Crystal & Space group & System & experiment & Method & Remark & Result \\
\hline
α-As & - & neutral arsenic vacancy, supercell of 32 atoms & - & LDA & - & electronic density of states near the Fermi level (within about 0.4 eV) 0.259 states/eV per atom \\
Ge4 Ni2 Pd1 Pt1 & #6 & - & - & PBEsol & - & unit-cell parameter a 5.477 Å; b-axis lattice constant 3.555 Å; length of lattice vector c 5.998 Å; ρ$_{calc}$ 10.09 g/cm³; mean distance to the closest neighbouring atom 2.387 Å; cell angle beta (conventional cell) 90.22 ° \\
Al4 Co6 Ta1 Ti1 & #25 & - & - & r2SCAN & doubtful: it includes the strain energy of another functional's geometry & ΔE$_{f}$ -0.48 eV/atom \\
S1 Te3 W2 & - & sheet & - & r2SCAN & - & ionisation energy 4.92 eV \\
Al1 B3 P4 & #215 & - & - & PET-OMAD-S+D3(BJ) (machine-learned potential) & - & ΔE$_{f}$ -0.22 eV/atom \\
S1 Se1 Zr1 & #12 & sheet, 1L nanosheet & - & PBE+D3(BJ) & - & cleaving energy 0.42 J m-2 \\
Pt1 Se1 Te1 & #156 & (11$\bar{2}$0) slab, 9.8 Å thick layer & - & r2SCAN & doubtful: it includes the strain energy of another functional's geometry & specific surface energy 0.91 J m-2 \\
In2 S1 Se1 & #6 & - & - & LDA & doubtful: it includes the strain energy of another functional's geometry & ΔE$_{f}$ -0.54 eV/atom \\
Hf3GeSi2N8 & Pm & - & - & MACE-MPA-0 (machine-learned potential) & - & max. Γ phonon freq. (computed cell) 797.1 cm-1 \\
Au1 In1 Te2 & #160 & (11$\bar{2}$0) slab, 9.3 Å thick layer & - & BLYP & doubtful: it includes the strain energy of another functional's geometry & specific surface energy 0.01 J m-2 \\
Re1 S1 Te1 & #216 & (001) slab, 15.3 Å thick layer & - & HSE06 & - & work function 4.85 eV \\
Al2 S1 Se1 & #160 & sheet, 1L nanosheet & - & PBE+D3(BJ) & - & calculated electronic band gap 2.07 eV \\
Al2 Cu1 Mg1 & - & (001) film, about 14 Å thick, with germanium in place of the outermost aluminum & - & PBE & - & calculated electronic band gap 0.00 eV \\
Mg3 Se1 Te2 & #44 & aluminum replacing magnesium (next to 1 Se and 3 Te), 1-in-15 replacement & - & HSE06 & doubtful & total spin magnetic moment of the cell 1 μB \\
Sn3Ge & C2/c & (001) surface, 4.0 Å film & - & WC & doubtful & work function 4.06 eV \\
Bi1 Na2 Nb1 O6 & #225 & - & - & HSE06@PBE & - & calculated electronic band gap 2.66 eV \\
Hf1 S2 Ta1 Te2 & - & neutral hafnium vacancy in a sheet, supercell of 36 atoms & - & PBEsol & - & work function 4.89 eV \\
beta-Co & - & (111) slab, 8.0 Å thick layer & Co (fcc, Fm-3m): work function = 5 eV & PBEsol & - & work function 5.17 eV \\
MgZnCl4 & Pc & - & - & SevenNet-l3i5 (machine-learned potential) & - & G$_{VRH}$ 3.69 GPa; isotropic Young's modulus in the Voigt–Reuss–Hill (VRH) scheme 8.78 GPa; max. Γ phonon freq. (computed cell) 351.8 cm-1; energy relative to the composition-weighted average of ZnCl$_{2}$ and MgCl$_{2}$ in their Pna21 forms 3.493 meV per atom; Hill-averaged Poisson ratio 0.189; longitudinal sound velocity v$_{l}$ (polycrystalline) 2.174 km/s \\
Pb3 S1 Se1 Te1 & #156 & bismuth replacing tellurium, 1-in-4 replacement & - & SCAN & doubtful: it includes the strain energy of another functional's geometry & energy of substitution 1.57 eV \\
Al2 Bi1 Lu1 O6 & #146 & scandium replacing bismuth, 1-in-4 replacement & - & PET-OMat-S+D3(BJ) (machine-learned potential) & - & energy of substitution -5.43 eV \\
Ba2SrTi3O9 & Cmmm & - & - & HSEsol & - & calculated electronic band gap 3.17 eV \\
Mg3 S4 Zn1 & #221 & - & - & SevenNet-l3i5 (machine-learned potential) & - & cell volume per atom 17.7 Å3/atom \\
C2 Ca1 Mg1 N4 & #12 & (010) slab, 5.2 Å thick layer & - & PBEsol & - & specific surface energy 0.67 J m-2 \\
Ag1 Al6 & #148 & (11$\bar{2}$0) slab, 7.5 Å thick layer & - & PET-MAD-S 1.6 (machine-learned potential) & - & specific surface energy 1.08 J m-2 \\
Al2 As5 Ga2 In1 & #8 & - & - & PBE & - & minimum interatomic distance 2.477 Å \\
CdHgZn2Se4 & Pm & - & - & PBE & - & energy relative to the composition-weighted average of CdZnSe$_{2}$ and HgZnSe$_{2}$ in their R3m forms 0.608 meV per atom \\
In1 O4 Sc1 Zn1 & #160 & neutral fluorine interstitial, supercell of 28 atoms & - & AM05 & doubtful & total spin magnetic moment of the cell 0.465 μB; highest spin moment of any atom 0.045 μB \\
Hf1 N8 Si5 & #6 & cerium replacing silicon (site 5 of 5), 1-in-15 replacement & - & PBE & - & unit-cell parameter a 8.051 Å; b-axis lattice constant 3.069 Å; length of lattice vector c 7.864 Å; ⟨d$_{NN}$⟩ (dopant site, 4-fold coordination) 2.163 Å; relative change in mean atomic volume 3.540 % \\
In1 Li1 O1 & #65 & at a (110) biaxial strain of -0.8%, indices referred to the ordered structure's axes & - & WC & - & electronic density of states near the Fermi level (within about 0.4 eV) 0.149 states/eV per atom \\
Ga1 In3 S2 Se2 & #156 & chlorine replacing selenium (next to 3 Ga), 12.5% Cl-doped, under -3% (0001) epitaxial strain & - & PBE+D3(BJ) & doubtful: the moment doesn't fit the electron count, so bands are partly filled on this k-mesh & total spin magnetic moment of the cell 0.556 μB; highest spin moment of any atom 0.060 μB \\
Mo2 Nb1 Se8 W1 & #25 & - & - & PBE+D3(BJ) & - & electronic density of states near the Fermi level (within about 0.4 eV) 0.281 states/eV per atom; energy relative to the composition-weighted average of NbMo$_{3}$Se$_{8}$ and NbW$_{3}$Se$_{8}$ in their Pmm2 forms -0.485 meV per atom \\